Simulation summary

reaction AlH(CH3)2Cl* + Rh(CO)2* → Al(CH3)2Cl* + RhH(CO)2* on the Al/Rh-terminated RhAl(110) surface by harmonic transition-state theory on r2SCAN+rVV10//rev-vdW-DF2 (remark: the same calculation in rev-vdW-DF2 missed its lab check on barriers; the saddle has no imaginary mode on a rigid slab; the barrier may be far too high, as the path may not begin at the reactant's lowest pose) → log10 of the backward rate constant in site⁻¹ s⁻¹ at 300 °C and unit coverages 7.8
the reaction Si3H8* → SiH3SiH2* + SiH3* on Co/Si-terminated CoSi(100) by harmonic transition-state theory on r2SCAN+rVV10//rev-vdW-DF2 (remark: the same calculation in rev-vdW-DF2 missed its lab check on barriers; it probably has a faster way to split; the slab's lower magnetic state isn't used) → log10 of the backward rate constant in site⁻¹ s⁻¹ at 300 °C and unit coverages 5.2, log10 of the reactive sticking coefficient at 300 °C 0.0
SiHBr3* → SiBr3* + H* on the Si-terminated (10-11) surface of hexagonal MoSi2 by harmonic transition-state theory on rev-vdW-DF2 (remark: this method missed its lab check on barriers; the surface itself rearranges; DFT didn't follow the whole path) → log10 of the backward rate constant in site⁻¹ s⁻¹ at 300 °C and unit coverages 3.6
the reaction H2* → 2 H* on Ru(0001) precovered with 2.5 chd per nm², 1.59 nm² cell, chd: 1,3-cyclohexadiene by harmonic transition-state theory on optB88-vdW//rev-vdW-DF2 (remark: the same calculation in rev-vdW-DF2 missed its lab check on clean surfaces' barriers) → log10 of the backward rate constant in site⁻¹ s⁻¹ at 300 °C and unit coverages 7.3, log10 of the reactive uptake coefficient at 300 °C, excluding site blocking by the layer -0.5
reaction Ni(acac)2* → Ni(acac)* + acac* on Ni/Si-terminated NiSi(111), acac: acetylacetonate by harmonic transition-state theory on rev-vdW-DF2 (remark: this method missed its lab check on barriers; DFT didn't follow the whole path) → log10 of the backward rate constant in site⁻¹ s⁻¹ at 300 °C and unit coverages -10.7, log10 of the reactive sticking coefficient at 300 °C 0.0
the reaction SiCl3I* → SiCl3* + I* on Si-terminated Mo3Si(110) by harmonic transition-state theory on r2SCAN+rVV10//rev-vdW-DF2 (remark: the same calculation in rev-vdW-DF2 missed its lab check on barriers; DFT didn't follow the whole path) → log10 of the backward rate constant in site⁻¹ s⁻¹ at 300 °C and unit coverages -0.9, log10 of the reactive sticking coefficient at 300 °C -0.2
surface reaction HCOOH_ads → COOH_ads + H_ads on Mo(110) with 5.3 × 10¹⁴ cm⁻² of preadsorbed Cl, surface cell area 1.12 nm² by harmonic transition-state theory on optB88-vdW//rev-vdW-DF2 (remark: the same calculation in rev-vdW-DF2 missed its lab check on clean surfaces' barriers; the barrier may be too high, as the path starts above the reactants' lowest state; the layer rearranges into a higher form than its reference, and a lower one may exist) → log10 of the backward rate constant in site⁻¹ s⁻¹ at 300 °C and unit coverages 4.8
reaction Ti(CH3)2(Cp)* → Ti(CH3)2* + (Cp)* on Si-terminated C49-TiSi2(021) (axes a < c < b) by harmonic transition-state theory on RPBE//rev-vdW-DF2 (remark: a bond is so stretched that an adsorbate may be little more than its pieces) → log10 of the backward rate constant in site⁻¹ s⁻¹ at 300 °C and unit coverages 5.5
elementary step SiF2I* + * → SiF2* + I* on TaSi2(10-12) with Si termination by harmonic transition-state theory on rev-vdW-DF2 (remark: this method missed its lab check on barriers; the surface itself rearranges) → log10 of the backward rate constant in site⁻¹ s⁻¹ at 300 °C and unit coverages 9.0
Al–ligand bond scission on Al-terminated Al3Ti(110) (Al(CH3CH(CH2)CH3)I2* → AlI2* + CH3CH(CH2)CH3*) by harmonic transition-state theory on rev-vdW-DF2 (remark: this method missed its lab check on barriers) → log10 of the backward rate constant in site⁻¹ s⁻¹ at 300 °C and unit coverages 10.5, log10 of the reactive sticking coefficient at 300 °C 0.0
CH3C(CH3)O* + O* -> CH3C(CH2)O* + OH* on Cu (111) by harmonic transition-state theory on optB88-vdW//rev-vdW-DF2 (remark: the same calculation in rev-vdW-DF2 missed its lab check on barriers) → log10 of the backward rate constant in site⁻¹ s⁻¹ at 300 °C and unit coverages 10.5
the reaction SiH3OC(CH3)(CHC(CH3)(O))* → SiH2OC(CH3)(CHC(CH3)(O))* + H* on Si-terminated MnP-type RhSi(011) (axes b < a < c) by harmonic transition-state theory on r2SCAN+rVV10//rev-vdW-DF2 (remark: the same calculation in rev-vdW-DF2 missed its lab check on barriers; the saddle is mainly another motion than the bond's breaking) → log10 of the backward rate constant in site⁻¹ s⁻¹ at 300 °C and unit coverages -2.5, log10 of the reactive sticking coefficient at 300 °C 0.0
Ir(CH2CHCH2)(CO)3* + O* -> Ir(CH2CHCH)(CO)3* + OH* on Ir (111) by harmonic transition-state theory on optB88-vdW//rev-vdW-DF2 (remark: the same calculation in rev-vdW-DF2 missed its lab check on barriers) → log10 of the backward rate constant in site⁻¹ s⁻¹ at 300 °C and unit coverages 2.7
reaction W((CH3)3CN)2* → W(CH3C(CH2)(CH3)N)((CH3)3CN)* + H* on W(110) by harmonic transition-state theory on RPBE//rev-vdW-DF2 (remark: a ligand is bound by another atom than usual) → log10 of the backward rate constant in site⁻¹ s⁻¹ at 300 °C and unit coverages 0.7
dissociative splitting of I2(ads) to 2 I(ads) over Si-terminated NiSi2 (111) by harmonic transition-state theory on optB88-vdW//rev-vdW-DF2 (remark: the same calculation in rev-vdW-DF2 missed its lab check on barriers; no saddle was found on the path) → log10 of the backward rate constant in site⁻¹ s⁻¹ at 300 °C and unit coverages -3.2, log10 of the reactive sticking coefficient at 300 °C 0.0
the reaction CCC* → C2* + C* on Si-terminated PtSi(011) (axes b < a < c) by harmonic transition-state theory on optB88-vdW//rev-vdW-DF2 (remark: the same calculation in rev-vdW-DF2 missed its lab check on barriers; the barrier may be too low, as DFT didn't follow the whole path) → log10 of the backward rate constant in site⁻¹ s⁻¹ at 300 °C and unit coverages 6.4
elementary step Al(C2H5)2* + TaCl5* → Al(C2H5)2Cl* + TaCl4* on Al-terminated Al3Ta(110) by harmonic transition-state theory on optB88-vdW//rev-vdW-DF2 (remark: the same calculation in rev-vdW-DF2 missed its lab check on barriers; the program warned about an electronic state) → log10 of the backward rate constant in site⁻¹ s⁻¹ at 300 °C and unit coverages -0.3
elementary step HCOOH* → HCOO* + H* on Rh(111) precovered with 1.9 cyclopentadienyl groups per nm², surface cell area 1.57 nm² by harmonic transition-state theory on optB88-vdW//rev-vdW-DF2 (remark: the same calculation in rev-vdW-DF2 missed its lab check on clean surfaces' barriers) → log10 of the backward rate constant in site⁻¹ s⁻¹ at 300 °C and unit coverages 5.6
the reaction Mo(N(CH3)2)(NH)* → Mo(HN(CH3)2)N* on Mo/N-terminated β-Mo2N(001) by harmonic transition-state theory on rev-vdW-DF2 (remark: this method missed its lab check on barriers; the program warned about an electronic state) → log10 of the reverse rate coefficient in s⁻¹ at 300 °C 1.9
reaction Ti(cyclo[CCHCHCHCH])(CH3)2(Cp)* → Ti(CH3)2(Cp)* + cyclo[CCHCHCHCH]* on N/Ti-terminated TiN(100) by harmonic transition-state theory on optB88-vdW//rev-vdW-DF2 (remark: the same calculation in rev-vdW-DF2 missed its lab check on barriers; a lower minimum than the products' lies just after the saddle; only an estimate, as no saddle converged) → log10 of the backward rate constant in site⁻¹ s⁻¹ at 300 °C and unit coverages 8.1
the reaction Co(CH3CH(CH3)NCHCNCH(CH3)CH3)(iPr-dad)* → Co(iPr-dad)* + CH3CH(CH3)NCHCNCH(CH3)CH3* on Si-terminated CoSi2(111), iPr-dad: 1,4-diisopropyl-1,4-diazabutadiene by harmonic transition-state theory on r2SCAN+rVV10//rev-vdW-DF2 (remark: the same calculation in rev-vdW-DF2 missed its lab check on barriers; the barrier may be too low, as DFT didn't follow the whole path; the barrier may be far too high, as the path may not begin at the reactant's lowest pose; DFT didn't follow the whole path) → log10 of the backward rate constant in site⁻¹ s⁻¹ at 300 °C and unit coverages -5.2
reaction NbCp(CO)3* → Nb(CO)3* + (Cp)* on Si-terminated NbSi2(10-12) by harmonic transition-state theory on RPBE//rev-vdW-DF2 (remark: the saddle has no imaginary mode on a rigid slab; the surface itself rearranges; the barrier may be too low, as DFT didn't follow the whole path; the barrier may be far too high, as the path may not begin at the reactant's lowest pose; DFT didn't follow the whole path) → log10 of the backward rate constant in site⁻¹ s⁻¹ at 300 °C and unit coverages -5.6
CH2C(CH2)NH2* → CH2C(CH2)NH* + H* on the Al-terminated θ-CuAl2(001) surface by harmonic transition-state theory on rev-vdW-DF2 (remark: this method missed its lab check on barriers; the surface itself rearranges) → log10 of the backward rate constant in site⁻¹ s⁻¹ at 300 °C and unit coverages -0.4
formation of SiI2* and dmap* from SiI2OCH(CH2N(CH3)2)(CH3)* on the Ni-terminated (100) facet of δ-Ni2Si (indexed with b < a < c), dmap: 1-dimethylamino-2-propoxide by harmonic transition-state theory on optB88-vdW//rev-vdW-DF2 (remark: the same calculation in rev-vdW-DF2 missed its lab check on barriers; a bond is so stretched that an adsorbate may be little more than its pieces; a lower path, on which other bonds change too, may exist) → log10 of the backward rate constant in site⁻¹ s⁻¹ at 300 °C and unit coverages 3.5
surface reaction AlClI3_ads → AlClI2_ads + I_ads on CoAl(110), Al/Co termination by harmonic transition-state theory on r2SCAN+rVV10//rev-vdW-DF2 (remark: the same calculation in rev-vdW-DF2 missed its lab check on barriers; an adsorbate has partly split; the saddle is mainly another motion than the bond's breaking; the slab's lower magnetic state isn't used) → log10 of the backward rate constant in site⁻¹ s⁻¹ at 300 °C and unit coverages -4.6
SiH2F* → SiHF* + H* on the Si-terminated tetragonal WSi2(112) surface by harmonic transition-state theory on RPBE//rev-vdW-DF2 (remark: the surface itself rearranges) → log10 of the backward rate constant in site⁻¹ s⁻¹ at 300 °C and unit coverages 5.5